Computed values

Within r²SCAN+U shifted to the HSE06 gap, SrMo$_2$P$_3$O$_{12}$ in #2 is found to have a static index of refraction (electronic only) of 1.81, a high-frequency dielectric constant ε$_∞$ of 3.29, a refractive index at 589 nm of 1.81, a zero-frequency electronic birefringence Δn(0) of 0.104, a 589 nm birefringence of 0.124 and a direct absorption edge (α = 1 μm⁻¹) of 1.55 eV.

Within r²SCAN+U shifted to the HSE06 gap, AuNiF$_5$ in #15 is found to have a static index of refraction (electronic only) of 1.77, a high-frequency dielectric constant ε$_∞$ of 3.13, a refractive index at 589 nm of 1.82, a zero-frequency electronic birefringence Δn(0) of 0.314, a 589 nm birefringence of 0.368 and an Abbe number V$_d$ of 17.

Within r²SCAN shifted to the HSE06 gap, BiGdF$_6$ in #38 is found to have a static index of refraction (electronic only) of 1.73, a high-frequency dielectric constant ε$_∞$ of 3.01, a refractive index at 589 nm of 1.75, a zero-frequency electronic birefringence Δn(0) of 0.042, a 589 nm birefringence of 0.042 and an Abbe number V$_d$ of 55.

Within r²SCAN+rVV10 shifted to the HSE06 gap, C19H18O2 in Cc is found to have a static index of refraction (electronic only) of 1.81, a high-frequency dielectric constant ε$_∞$ of 3.29, a refractive index at 589 nm of 1.88, a zero-frequency electronic birefringence Δn(0) of 0.269, a 589 nm birefringence of 0.313 and an Abbe number V$_d$ of 17.

C$_3$H$_8$MgN$_2$O$_6$ in #19 was studied in r²SCAN+rVV10 shifted to the HSE06 gap, where its static index of refraction (electronic only) equals 1.51, its high-frequency dielectric constant ε$_∞$ equals 2.28, its refractive index at 589 nm equals 1.52, its zero-frequency electronic birefringence Δn(0) equals 0.025, its 589 nm birefringence equals 0.026 and its Abbe number V$_d$ equals 60.

Cu$_2$NaTeCl$_8$ in #2 was studied in r²SCAN+rVV10 shifted to the HSE06 gap, where its static index of refraction (electronic only) equals 2.43, its high-frequency dielectric constant ε$_∞$ equals 5.93, its refractive index at 589 nm equals 2.10, its zero-frequency electronic birefringence Δn(0) equals 0.755, its 589 nm birefringence equals 0.266 and its direct absorption edge (α = 1 μm⁻¹) equals 0.87 eV.

Within r²SCAN+rVV10 shifted to the HSE06 gap, PbO in #62 is found to have a static index of refraction (electronic only) of 2.54, a high-frequency dielectric constant ε$_∞$ of 6.46, a refractive index at 589 nm of 2.74, a zero-frequency electronic birefringence Δn(0) of 0.141, a 589 nm birefringence of 0.204 and a direct absorption edge (α = 1 μm⁻¹) of 2.82 eV. Experimentally, PbO (phase not stated) has a refractive index of 2.61 (single crystal, median index) and a size of the birefringence of 0.13.

ThNI in #129 was studied in r²SCAN+rVV10 shifted to the HSE06 gap, where its static index of refraction (electronic only) equals 2.38, its high-frequency dielectric constant ε$_∞$ equals 5.66, its refractive index at 589 nm equals 2.47, its zero-frequency electronic birefringence Δn(0) equals 0.109, its 589 nm birefringence equals 0.120 and its Abbe number V$_d$ equals 20.

C$_5$H$_{10}$Cl$_3$MoO$_2$ in #2 was studied in r²SCAN+rVV10 shifted to the HSE06 gap, where its static index of refraction (electronic only) equals 1.76, its high-frequency dielectric constant ε$_∞$ equals 3.08, its refractive index at 589 nm equals 1.79, its zero-frequency electronic birefringence Δn(0) equals 0.085, its 589 nm birefringence equals 0.098 and its Abbe number V$_d$ equals 26.

Au4SiP8 in I41/a was studied in r²SCAN shifted to the HSE06 gap, where its static index of refraction (electronic only) equals 3.97, its high-frequency dielectric constant ε$_∞$ equals 15.8, its refractive index at 589 nm equals 5.09, its zero-frequency electronic birefringence Δn(0) equals 0.091, its 589 nm birefringence equals 0.127 and its direct absorption edge (α = 1 μm⁻¹) equals 1.66 eV.

F5 Ru1 Sr1 in No. 15 was studied in r²SCAN shifted to the HSE06 gap, where its static index of refraction (electronic only) equals 1.55, its high-frequency dielectric constant ε$_∞$ equals 2.40, its refractive index at 589 nm equals 1.58, its zero-frequency electronic birefringence Δn(0) equals 0.058, its 589 nm birefringence equals 0.088 and its direct absorption edge (α = 1 μm⁻¹) equals 2.71 eV.

Within r²SCAN shifted to the HSE06 gap, La$_2$GeB$_2$O$_8$ in #60 is found to have a static index of refraction (electronic only) of 1.84, a high-frequency dielectric constant ε$_∞$ of 3.39, a refractive index at 589 nm of 1.86, a zero-frequency electronic birefringence Δn(0) of 0.043, a 589 nm birefringence of 0.046 and an Abbe number V$_d$ of 57.

CdCuRbSe$_2$ in #67 was studied in r²SCAN+rVV10 shifted to the HSE06 gap, where its static index of refraction (electronic only) equals 2.26, its high-frequency dielectric constant ε$_∞$ equals 5.12, its refractive index at 589 nm equals 2.39, its zero-frequency electronic birefringence Δn(0) equals 0.014, its 589 nm birefringence equals 0.021 and its Abbe number V$_d$ equals 13.

Within r²SCAN+U shifted to the HSE06 gap, TaCoSr$_2$O$_6$ in #12 is found to have a static index of refraction (electronic only) of 2.16, a high-frequency dielectric constant ε$_∞$ of 4.66, a refractive index at 589 nm of 2.22, an Abbe number V$_d$ of 25, a direct absorption edge (α = 1 μm⁻¹) of 4.08 eV and a computed absorption threshold measured from the band-gap energy of 0.11 eV.

Within r²SCAN+rVV10 shifted to the HSE06 gap, OsK$_2$Br$_6$ in #139 is found to have a static index of refraction (electronic only) of 2.10, a high-frequency dielectric constant ε$_∞$ of 4.42, a refractive index at 589 nm of 2.38, a zero-frequency electronic birefringence Δn(0) of 0.138, a 589 nm birefringence of 0.300 and a direct absorption edge (α = 1 μm⁻¹) of 2.53 eV.

Within r²SCAN+rVV10 shifted to the HSE06 gap, BaLaAuS3 in Pnma is found to have a static index of refraction (electronic only) of 2.54, a high-frequency dielectric constant ε$_∞$ of 6.47, a refractive index at 589 nm of 2.74, a zero-frequency electronic birefringence Δn(0) of 0.076, a 589 nm birefringence of 0.102 and a direct absorption edge (α = 1 μm⁻¹) of 2.75 eV.

VInCaF$_6$ in #149 was studied in r²SCAN+U shifted to the HSE06 gap, where its static index of refraction (electronic only) equals 1.57, its high-frequency dielectric constant ε$_∞$ equals 2.46, its refractive index at 589 nm equals 1.59, its zero-frequency electronic birefringence Δn(0) equals 0.022, its 589 nm birefringence equals 0.025 and its Abbe number V$_d$ equals 32.

Within r²SCAN shifted to the HSE06 gap, EuGa3(BO3)4 in C2 is found to have a static index of refraction (electronic only) of 1.80, a high-frequency dielectric constant ε$_∞$ of 3.23, a refractive index at 589 nm of 1.85, a zero-frequency electronic birefringence Δn(0) of 0.109, a 589 nm birefringence of 0.151 and an Abbe number V$_d$ of 11.

Ag$_2$AtF·H$_2$O in #4 was studied in r²SCAN+rVV10 shifted to the HSE06 gap, where its static index of refraction (electronic only) equals 2.31, its high-frequency dielectric constant ε$_∞$ equals 5.33, its refractive index at 589 nm equals 2.56, its zero-frequency electronic birefringence Δn(0) equals 0.409, its 589 nm birefringence equals 0.643 and its direct absorption edge (α = 1 μm⁻¹) equals 1.53 eV.

Mg$_2$K$_3$H$_7$ in #139 was studied in r²SCAN shifted to the HSE06 gap, where its static index of refraction (electronic only) equals 1.73, its high-frequency dielectric constant ε$_∞$ equals 2.98, its refractive index at 589 nm equals 1.77, its zero-frequency electronic birefringence Δn(0) equals 0.002, its 589 nm birefringence equals 0.001 and its Abbe number V$_d$ equals 24.

Within r²SCAN shifted to the HSE06 gap, Li4Tm3YSe8 in R-3m is found to have a static index of refraction (electronic only) of 2.46, a high-frequency dielectric constant ε$_∞$ of 6.04, a refractive index at 589 nm of 2.62, a zero-frequency electronic birefringence Δn(0) of 0.106, a 589 nm birefringence of 0.146 and a direct absorption edge (α = 1 μm⁻¹) of 3.62 eV.

Within r²SCAN shifted to the HSE06 gap, AuAsF6 in C2/c is found to have a static index of refraction (electronic only) of 1.55, a high-frequency dielectric constant ε$_∞$ of 2.41, a refractive index at 589 nm of 1.57, a zero-frequency electronic birefringence Δn(0) of 0.017, a 589 nm birefringence of 0.016 and an Abbe number V$_d$ of 44.

Within r²SCAN shifted to the HSE06 gap, Am$_2$GeMoO$_8$ in #82 is found to have a static index of refraction (electronic only) of 2.21, a high-frequency dielectric constant ε$_∞$ of 4.90, a refractive index at 589 nm of 2.35, a zero-frequency electronic birefringence Δn(0) of 0.055, a 589 nm birefringence of 0.051 and a direct absorption edge (α = 1 μm⁻¹) of 2.51 eV.

Within r²SCAN+rVV10 shifted to the HSE06 gap, C11H17N5S2 in P-1 is found to have a static index of refraction (electronic only) of 1.86, a high-frequency dielectric constant ε$_∞$ of 3.45, a refractive index at 589 nm of 1.97, a zero-frequency electronic birefringence Δn(0) of 0.495, a 589 nm birefringence of 0.687 and a direct absorption edge (α = 1 μm⁻¹) of 3.17 eV.